| crystal | symmetry | system | functional | result |
|---|---|---|---|---|
| MgMnSe2 | P-4m2 | -1% equibiaxial strain in (001) | PBEsol | hole effective mass (harmonic mean over directions) 0.344 m_0; maximum local spin moment 4.275 μ_B; E_MCA (positive: easy axis, negative: easy plane) 0.023 meV per atom; MAE per unit volume (positive for easy-axis anisotropy) 0.147 MJ/m³; orbital magnetic moment μL of the most magnetic species 0.012 μ_B; total energy per atom referenced to zero strain 0.707 meV per atom |
| NbAl5 | R32 | - | PBEsol | volume per atom 16.1 Å³ per atom |